According to MACE-MPA-0 (machine-learned potential), CoPd$_{4}$Al$_{5}$ in No. 123 (remark: without LO-TO splitting) has a top zone-centre optical mode of 333 cm-1.